DFT results

Within hybrid DFT (HSE06), a Ga dangling bond (backed by three As) with added OH near the interface of HfO2 on GaAs(110) (d = 0.9 Å from interface 2 into GaAs, lower GaAs(110)/HfO2 interface) (remark: one site in one model; shallow levels aren't counted; a lower structure may be missing; the passivant also bonds to other atoms) is found to have a lowest-energy charge state over the entire GaAs bandgap of 0.00 e.